Within r2SCAN, Zn6Au8TiHf (Cmmm) is found to have a N(E) within ~0.4 eV of EF of 0.425 states/eV per atom.
Within r2SCAN+SOC, Sr2Cu2BiSb (P-4m2) is found to have a N(E) within ~0.4 eV of EF of 0.068 states/eV per atom.